Computed values

compound & symmetry & theory & result \\
\hline
Co5Pt4Ge & P4/m, no. 83 & r2SCAN & ΔHf -0.11 eV per atom \\
InGe6Se8 & R-3, no. 148 & r2SCAN+rVV10 & net magnetization 0.00 μB per atom \\